Calculated properties

Se substituting for S (next to 3 Cd and 1 Hg) in CdHgS2 (R3m) (1 in 14) was studied in DFT (LDA) (remark: doubtful: it includes the strain energy of another functional's geometry), where its ΔE_sub equals 0.3 eV.
Within PET-OMat-S (machine-learned potential), substitutional phosphorus on the selenium site in ordered MnS0.5Se0.5 (R-3m) (substitution level 1/7) is found to have a ΔE_sub of 0.2 eV.
Si substituting for Al in Sc2InAlO6 (R3) (1 in 4) was studied in DFT-r2SCAN, where its ΔE_sub equals 3.5 eV.
Within AM05, Ta substituting for Nb in NbSiAs (P4/nmm) (1 in 8) (remark: doubtful: it includes the strain energy of another functional's geometry) is found to have a ΔE_sub of 0.3 eV.
Within DFT (LDA), substitutional silicon on the aluminum site (site 1 of 2) in ordered Sc0.5Al0.5N (Cm) (substitution level 1/9) (remark: doubtful: it includes the strain energy of another functional's geometry) is found to have a ΔE_sub of 0.6 eV.
Within PET-OMat-S (machine-learned potential), substitutional silver on the magnesium site in ordered Mg0.25Zn0.75O (P3m1) (substitution level 1/4) is found to have a ΔE_sub of 6.1 eV.
Substitutional nitrogen on the oxygen site (next to 3 Cd and 1 Sn) in inverse spinel Cd2SnO4 (Imma) (substitution level 1/16) was studied in DFT-PBEsol (remark: doubtful: it includes the strain energy of another functional's geometry), where its ΔE_sub equals 4.4 eV.
Substitutional silicon on the aluminum site in MnAl12 (Im-3) (substitution level 1/24) was studied in DFT (LDA) (remark: doubtful: it includes the strain energy of another functional's geometry), where its ΔE_sub equals 0.3 eV.
Within SevenNet-l3i5 (machine-learned potential), substitutional iron on the aluminum site in inverse perovskite Sc3AlN (substitution level 1/7) is found to have a ΔE_sub of 2.0 eV.
Within PET-OMat-S (machine-learned potential), Si substituting for Al (site 3 of 3) in GaAl3As4 (P2/m) (1 in 12) is found to have a ΔE_sub of 0.7 eV.
Substitutional scandium on the tin site in BaPbSn2O6 (I-42m) (substitution level 1/6) was studied in PET-OMat-S (machine-learned potential), where its ΔE_sub equals -3.9 eV.
Within optB88-vdW, substitutional gallium on the indium site in Cu3Au-type Pt3In (substitution level 1/8) (remark: doubtful: it includes the strain energy of another functional's geometry) is found to have a ΔE_sub of -0.1 eV.
Substitutional chlorine on the sulfur site in NbMoS2Se2 (P-6m2) (substitution level 1/8) was studied in PBE+D3(BJ), where its ΔE_sub equals -0.7 eV.
Substitutional arsenic on the tellurium site (site 1 of 6) in a sheet of BiSb3Te6 (substitution level 1/12) was studied in PET-OMat-S (machine-learned potential), where its ΔE_sub equals 0.8 eV.
Substitutional antimony on the tellurium site (site 2 of 6) in HfZrSeTe3 (P3m1) (substitution level 1/18) was studied in DFT (LDA) (remark: doubtful: it includes the strain energy of another functional's geometry), where its ΔE_sub equals 1.3 eV.
P substituting for S in GeSnSTe (R3m) (1 in 7) was studied in LAK (remark: doubtful: it includes the strain energy of another functional's geometry), where its ΔE_sub equals 1.7 eV.
Substitutional iodine on the tellurium site in KLiTe (P4/nmm) (-1% biaxial strain in the (001) plane, 1/8 doping) was studied in DFT-PBEsol (remark: doubtful: it includes the strain energy of another functional's geometry), where its ΔE_sub equals 1.2 eV.
Within PET-OMat-S (machine-learned potential), substitutional nitrogen on the carbon site in ordered Hf0.5Ti0.5C (R-3m) (substitution level 1/14) is found to have a ΔE_sub of -2.3 eV.
Within PW91, As substituting for Ge (site 1 of 4) in SnGe4Si7 (P1) (1 in 8) (remark: doubtful: it includes the strain energy of another functional's geometry) is found to have a ΔE_sub of 0.2 eV.
Substitutional zirconium on the lead site (site 2 of 2) in LiBiPb2O6 (R3) (substitution level 1/6) was studied in rev-vdW-DF2 (remark: doubtful: it includes the strain energy of another functional's geometry), where its ΔE_sub equals -7.5 eV.
Substitutional palladium on the ruthenium site in RuCo3GeSi3 (R3) (substitution level 1/4) was studied in DFT-PBE, where its ΔE_sub equals 0.4 eV.
Within PET-MAD-S 1.6 (machine-learned potential), substitutional hafnium on the niobium site in Ta2NbWMo2 (Cmm2) (substitution level 1/4) is found to have a ΔE_sub of 0.2 eV.
Within r2SCAN+rVV10, Ga substituting for Si (site 1 of 2) in NbTi3Si2Ge2 (Pm) (1 in 8) is found to have a ΔE_sub of 0.2 eV.
Within DFT (LDA), substitutional phosphorus on the silicon site in Si4C3Ge (P-43m) (substitution level 1/32) (remark: doubtful: it includes the strain energy of another functional's geometry) is found to have a ΔE_sub of 0.3 eV.
Within DFT-PBEsol, substitutional thallium on the mercury site in MnHg2S3 (I-4m2) (substitution level 1/8) is found to have a ΔE_sub of 0.4 eV.
Within DFT-r2SCAN, substitutional indium on the magnesium site in KMgScN2 (P-4m2) (substitution level 1/8) (remark: doubtful: it includes the strain energy of another functional's geometry) is found to have a ΔE_sub of 2.6 eV.
Substitutional sulfur on the phosphorus site (next to 3 Al and 1 P) in ordered Ga0.5Al0.5P (R3m) (substitution level 1/14) was studied in PBE+D3 (remark: doubtful: it includes the strain energy of another functional's geometry), where its ΔE_sub equals 0.1 eV.
Within PBEsol+D3(BJ), substitutional silicon on the indium site (site 3 of 4) in ordered InSe0.75S0.25 (P3m1) (substitution level 1/16) (remark: doubtful: it includes the strain energy of another functional's geometry) is found to have a ΔE_sub of 1.2 eV.
Within DFT-PBE, substitutional indium on the gallium site in ScGaAl2O6 (R3) (substitution level 1/4) (remark: doubtful: it includes the strain energy of another functional's geometry) is found to have a ΔE_sub of 1.0 eV.
N substituting for O in BaSrNb2O6 (I4/mmm) (1 in 18) was studied in LAK (remark: doubtful: it includes the strain energy of another functional's geometry), where its ΔE_sub equals 2.4 eV.
Within PW91, P substituting for C in CaC2-II (C2/c) (1 in 16) is found to have a ΔE_sub of 0.8 eV.
Within DFT-PBE, substitutional nitrogen on the oxygen site in rutile-type SiO2 (substitution level 1/16) (remark: doubtful: it includes the strain energy of another functional's geometry) is found to have a ΔE_sub of 4.2 eV.